Calculated properties

Within TPSS, SrMg5As4 (P-3m1, no. 164) (constrained to the SrMg5P4 lattice) is found to have a theoretical energy gap of 1.06 eV. CdSbP (C2) was studied in B3LYP, where its lowest zone-center optical phonon frequency (negative if imaginary) equals 47.72 cm-1. Ag2ScInS4 (I-4, no. 82) was studied in GGA-PBEsol, where its cell volume per atom equals 23.5 Å³/atom. Within r²SCAN+D3(BJ), Ag2H6N2IBr (Pm, no. 6) (remark: doubtful: it includes the strain energy of another functional's geometry) is found to have an E_form of -0.44 eV/atom. SrSiO3 (P212121) was studied in GGA-PBEsol (remark: without LO-TO splitting), where its maximum zone-center phonon frequency (no LO-TO splitting) equals 1023 cm-1. PdTe5 (P2/m, no. 10) ([100]–[010] shear strain: +5.4%) was studied in HSE06 hybrid DFT, where its density of states within about 0.2 eV of the Fermi energy equals 0.274 states/eV per atom, its strain energy per atom equals 6.609 meV atom⁻¹ and its shear stress τ equals 1.473 GPa. GdCuOSe (P4/nmm, no. 129) (+0.75% [100] uniaxial strain) was studied in r2SCAN meta-GGA, where its magnetic moment per atom equals 1.75 μB/atom. Zn3Mg2STe4 (R3m, no. 160) (constrained to the Cd3Mg2STe4 lattice) was studied in SevenNet-l3i5 (machine-learned potential) (remark: without LO-TO splitting), where its maximum zone-center phonon frequency (no LO-TO splitting) equals 273 cm-1.